high quartz (SiO2) | SevenNet-0 (machine-learned potential) | energy difference ΔE with respect to the Fd-3m phase: -0.26 meV/atom
PbSnO3 in R-3 | N12 (remark: doubtful: it includes the strain energy of another functional's geometry) | energy difference ΔE with respect to the Fd-3m phase: -144.7 meV/atom
In3S4 in C2/m | revTPSS (remark: doubtful: it includes the strain energy of another functional's geometry) | energy difference ΔE with respect to the Fd-3m phase: -15.15 meV/atom
tetragonal NaTaO3 in P4/mbm | r2SCAN (remark: doubtful: it includes the strain energy of another functional's geometry) | energy difference ΔE with respect to the Fd-3m phase: -101.7 meV/atom
rutile SnO2 | PBEsol | energy difference ΔE with respect to the Fd-3m phase: -212.1 meV/atom